DFT results

Compound  Symmetry  Method  Result
monoclinic Cu2HgGeTe2Se2  C2  r2SCAN+rVV10  interband ε2 (0.5 eV) 4.6; interband ε2 (0.75 eV) 5.1; interband ε2 (1 eV) 6.3; interband ε2 (1.25 eV) 10; interband ε2 (1.5 eV) 12; interband ε2 (2 eV) 7.3
NaTl  Cmcm  r²SCAN  interband ε2 (0.5 eV) 68; interband ε2 (0.75 eV) 48; interband ε2 (1 eV) 39; interband ε2 (1.25 eV) 22; interband ε2 (1.5 eV) 14; interband ε2 (2 eV) 6.4
DyRhZn  Pnma  r²SCAN  interband ε2 (0.5 eV) 71; interband ε2 (0.75 eV) 40; interband ε2 (1 eV) 36; interband ε2 (1.25 eV) 28; interband ε2 (1.5 eV) 24; interband ε2 (2 eV) 22
tetragonal Sc2Mg  I4/mmm  r²SCAN  interband ε2 (3 eV) 7.3; interband ε2 (5 eV) 4.8
tetragonal SrPdAl  P4/nmm  r²SCAN  interband ε2 (0.5 eV) 53; interband ε2 (0.75 eV) 42; interband ε2 (1 eV) 16; interband ε2 (1.25 eV) 12; interband ε2 (1.5 eV) 17; interband ε2 (2 eV) 13
CdBiSb  P1  r2SCAN+rVV10  interband ε2 (3 eV) 11; interband ε2 (5 eV) 4.7
hexagonal Zr3RhPt2Al3  P-62m  r²SCAN  interband ε2 (3 eV) 13; interband ε2 (5 eV) 10
tetragonal La2YPt2  P4/mbm  r²SCAN  interband ε2 (0.5 eV) 86; interband ε2 (0.75 eV) 52; interband ε2 (1 eV) 40; interband ε2 (1.25 eV) 36; interband ε2 (1.5 eV) 24; interband ε2 (2 eV) 13
orthorhombic TaFeIrPt  Pmmm  r²SCAN  interband ε2 (0.5 eV) 20; interband ε2 (0.75 eV) 20; interband ε2 (1 eV) 21; interband ε2 (1.25 eV) 21; interband ε2 (1.5 eV) 26; interband ε2 (2 eV) 34
orthorhombic BaAu3Ga2  Cmcm  r²SCAN  interband ε2 (0.5 eV) 67; interband ε2 (0.75 eV) 41; interband ε2 (1 eV) 38; interband ε2 (1.25 eV) 31; interband ε2 (1.5 eV) 22; interband ε2 (2 eV) 19
tetragonal Sc5ZrAg4  P4/mmm  r²SCAN  interband ε2 (3 eV) 9.1; interband ε2 (5 eV) 5.0
orthorhombic Mg3Hf2Zr2  Cmmm  r²SCAN  interband ε2 (3 eV) 13; interband ε2 (5 eV) 4.8
hexagonal YRuIn  P-62m  r²SCAN  interband ε2 (0.5 eV) 89; interband ε2 (0.75 eV) 64; interband ε2 (1 eV) 56; interband ε2 (1.25 eV) 42; interband ε2 (1.5 eV) 29; interband ε2 (2 eV) 21
orthorhombic LaNi4Pt  Cmmm  r²SCAN  interband ε2 (0.5 eV) 61; interband ε2 (0.75 eV) 41; interband ε2 (1 eV) 40; interband ε2 (1.25 eV) 36; interband ε2 (1.5 eV) 32; interband ε2 (2 eV) 23
Nb9Mo7  Pm-3m  r²SCAN  interband ε2 (0.5 eV) 61; interband ε2 (0.75 eV) 32; interband ε2 (1 eV) 27; interband ε2 (1.25 eV) 27; interband ε2 (1.5 eV) 26; interband ε2 (2 eV) 20
tetragonal MgZr4Ru5  P4/mmm  r²SCAN  interband ε2 (3 eV) 20; interband ε2 (5 eV) 13
tetragonal Ac2Au4ZnSi3  P-4m2  r²SCAN  interband ε2 (3 eV) 12; interband ε2 (5 eV) 7.3
monoclinic Ca4In5Sn2  P2/m  r²SCAN  interband ε2 (0.5 eV) 91; interband ε2 (0.75 eV) 44; interband ε2 (1 eV) 37; interband ε2 (1.25 eV) 30; interband ε2 (1.5 eV) 25; interband ε2 (2 eV) 16
Pd4Cu3In  P4/mmm  r²SCAN  interband ε2 (0.5 eV) 39; interband ε2 (0.75 eV) 27; interband ε2 (1 eV) 29; interband ε2 (1.25 eV) 26; interband ε2 (1.5 eV) 23; interband ε2 (2 eV) 17
cubic Zr6Cu16Al7  Fm-3m  r²SCAN  interband ε2 (3 eV) 12; interband ε2 (5 eV) 11
orthorhombic Ni5ZnB2  Immm  r²SCAN  interband ε2 (3 eV) 12; interband ε2 (5 eV) 8.3
orthorhombic La2GaGe3  Fmmm  r²SCAN  interband ε2 (0.5 eV) 80; interband ε2 (0.75 eV) 47; interband ε2 (1 eV) 40; interband ε2 (1.25 eV) 34; interband ε2 (1.5 eV) 26; interband ε2 (2 eV) 15
cubic MgRu2Si  Fm-3m  r²SCAN  interband ε2 (0.5 eV) 22; interband ε2 (0.75 eV) 6.2; interband ε2 (1 eV) 2.8; interband ε2 (1.25 eV) 2.0; interband ε2 (1.5 eV) 1.7; interband ε2 (2 eV) 3.0
tetragonal Ir3PdGa4  P4/mmm  r²SCAN  interband ε2 (3 eV) 12; interband ε2 (5 eV) 6.3